Simulation summary

N occupying the oxygen site in amorphous 2:1:1 In-Ga-Zn oxide, oxygen site, original nearest neighbors: Ga 1.87 Å, In 2.05 Å, In 2.14 Å
functional: r2SCAN meta-GGA
remark: a learned potential made the glass; not checked against measurements, and a related check on crystals missed; the RPA puts such levels lower in energy; one site in one model
charge-state transition level (−1/+1) under the CBM: 0.69 eV

amorphous In-Ga-Zn oxide (In:Ga:Zn = 3:1:2), Zn atom (neighbours O at 1.94, 1.96, 2.11 and 2.18 Å; H at 1.78 Å; nearest metal Ga at 3.00 Å; 1.77 Å from the defect) at an O vacancy holding one H (charge +1; as H on metal; the missing O was bonded to 2 In, 1 Ga and 1 Zn; nearest metals Zn at 1.8 Å, In at 2.0 Å, In at 2.1 Å, Ga at 2.8 Å and Ga at 3.5 Å)
functional: r²SCAN ΔSCF
remark: not checked against measurements; a learned potential made the glass; without the cell's charged background, about 0.2 eV higher per unit of positive charge
Zn 2p XPS binding energy shift vs. the mean over Zn atoms in the defect-free film: 0.00 eV

loss of one H atom from adsorbed CH3CH2CHC to the Al/Ni-terminated NiAl(110) surface, leaving CH3CHCHC* and H*
functional: r²SCAN+rVV10//rev-vdW-DF2
remark: not checked against measurements
ΔE_rxn (species adsorbed separately): 0.22 eV

clean ruthenium (0001) surface, reaction OMe* → H2C=O* + H* (ligand's decomposition on a metal; following MeOH → OMe* + H), cell cross-section 1.01 nm² parallel to the surface
functional: transition-state theory on r²SCAN+rVV10
log10 k (k in s⁻¹) at 100 °C: 5.1
log10 k (k in s⁻¹) at 200 °C: 6.7
log10 k (k in s⁻¹) at 300 °C: 7.8
log10 k (k in s⁻¹) at 400 °C: 8.5

α-cristobalite SiO2(101) with 4.9 Si-H per nm², etch step (*O)3SiH + HF(g) + HF(g) → (*O)2SiHF + *OH + HF(g) (HF breaking the Si-O back bond, with a second HF as the proton's relay), computational cell spanning 1.63 nm² in the surface plane
functional: transition-state theory on rev-vdW-DF2//r²SCAN+rVV10
remark: r2SCAN+rVV10 missed its lab check on barriers
log₁₀[k(25 °C)/s⁻¹] for reaction from the adsorbed complex: -1.0
log₁₀[k(250 °C)/s⁻¹] for reaction from the adsorbed complex: 4.1
log₁₀[k(600 °C)/s⁻¹] for reaction from the adsorbed complex: 6.8

CH3NH2* on Ni/Si-terminated NiSi(111)
functional: RPBE//rev-vdW-DF2
remark: the same calculation in rev-vdW-DF2 missed its lab check on binding energies
free energy of adsorption with harmonic vibrational contributions at 200 °C and 10 Pa: 0.42 eV
free energy of adsorption with harmonic vibrational contributions at 300 °C and 10 Pa: 0.66 eV
free energy of adsorption with harmonic vibrational contributions at 400 °C and 10 Pa: 0.91 eV

bare Ta(110), ordered monolayer of the carboxylic acid C19H38O2 (R-COOH → RCOO* + ½ H2, R = octadecyl), 5.21 molecules per nm², 2 per cell
functional: rev-vdW-DF2
remark: this kind of calculation missed its lab check; such tilts were far too large; a carboxylate has bent over, and binds through its carbon too
average cant angle of the tails, measured from the surface normal: 27 degrees

a-InGaZnO4 at a low density of 4.75 g/cm³, O atom (bonded to 2 In and 2 Zn; 2.89 Å from the defect) at interstitial H (charge +1; as a hydroxyl; nearest metals In at 2.6 Å, In at 2.7 Å, Zn at 3.0 Å, Zn at 3.6 Å and Zn at 3.8 Å)
functional: LAK on r²SCAN geometries
remark: such values missed their lab check; a learned potential made the glass
¹⁷O quadrupolar coupling constant C_Q: 2.34 MHz

wurtzite ZnO with 25% Be on the cation sublattice, (0001) layer biaxially strained by 0%, one Zn36Be12O48 quasirandom cell, no configurational averaging
functional: DFT-LDA
remark: not checked against measurements
ε⊥^S (static, E ⊥ c): 8.70
clamped static relative permittivity along the c axis: 9.68

beta-silicon nitride (space group P63/m), substitutional Cr on the Si site, overall spin moment 1 μB when the defect charge is +1, 2 μB when it is 0
functional: HSE06 hybrid DFT
remark: such barriers missed their lab check, and real ones can be far lower
classical hole capture barrier at charge 0 from the configuration coordinate diagram: 0.01 eV
Marcus barrier for valence-band hole capture by the 0 charge state: 0.01 eV

chlorinated monoclinic HfO2(-111), with 2.3 terminal Cl and 6.9 bridging Cl per nm², recoil ejection of Cl from the surface, Cl sitting 0.69 Å below the top atom, 2-fold coordinated to substrate Hf, kicked straight out along the normal, lateral cell area 1.31 nm², 0 K
functional: r²SCAN molecular dynamics
remark: not checked against measurements
min. recoil energy required for ejection: 6.22 eV
ratio of threshold recoil energy to frozen-atom removal energy: 1.16

decomposition of surface-bound SiClN(CH3)2 to surface-bound N(CH3)2 and SiCl on silicon-terminated CoSi2(111)
functional: RPBE//rev-vdW-DF2
barrier height from the adsorbed reactant to the transition state: 0.33 eV

monoclinic ZrO2 (space group P21/c), Pd on Zr's site, in its lowest form at each charge
functional: HSE06 hybrid DFT
remark: the supercell may bias an open shell's anisotropy; not checked against measurements
ΔE_form at ε_vol = -1.5% (hydrostatic), q = -1, EF at VBM: 52 meV
ΔE_form at ε_vol = +1.5% (hydrostatic), q = -1, EF at VBM: -33 meV
strain-induced shift in formation energy under -2% in-plane biaxial strain on (001), q = -1, EF = E_VBM: 106 meV
strain-induced shift in formation energy under +2% in-plane biaxial strain on (001), q = -1, EF = E_VBM: -99 meV
change in defect formation energy at -1% strain under uniaxial stress along [100], charge state -1, Fermi level at the VBM: 59 meV
change in defect formation energy at +1% strain under uniaxial stress along [100], charge state -1, Fermi level at the VBM: -58 meV

the gas-phase reaction PbF2 → PbF + F
functional: ωB97M-V//PBE0-D3(BJ)
remark: spin-orbit coupling is treated only roughly
bond strength as the dissociation enthalpy at T = 298 K: 427.3 kJ/mol
G(products) − G(reactants) at 298 K and 1 bar: 393 kJ/mol
G(products) − G(reactants) at 500 K and 1 bar: 369 kJ/mol
G(products) − G(reactants) at 700 K and 1 bar: 345 kJ/mol

gaseous SnH3(SiH3), name: trihydrido(silyl)tin
functional: B2GP-PLYP-D3(BJ)//ωB97X-D3(BJ)
remark: not checked against measurements; the ion is at best metastable
EA_ad: -0.12 eV
first VDE of the corresponding monoanion: 1.14 eV

a-Si2N2O with NH2, OH and NH surface densities of 1.7, 3.4 and 3.4 nm⁻², band of the O-H stretch of hydrogen-bonded OH bonded to Si (the higher in wavenumber of 2 such; one mode per cell), cell covering 1.2 square nanometres
functional: r²SCAN+rVV10
remark: such values missed their lab check in r2SCAN+rVV10; one small patch, and a learned potential made the glass
harmonic frequency: 3657 1/cm
harmonic vibrational frequency upon H-to-D isotopic substitution: 2661 1/cm